Within DFT (PBE), H in Rh with 10 ppm of Pt impurities (+0.8 GPa, 143 °C) (remark: positive pressure is hydrostatic tension) is found to have an Em of 0.474 eV and a trap binding energy Eb of 0.000372 eV.

Within DFT (PBE), D in vacancy-containing Pd (c_vac = 1000 ppm, T = 180 °C, −1 GPa) (remark: positive pressure is hydrostatic tension) is found to have an Em of 0.229 eV and a trap binding energy Eb of 0.160 eV.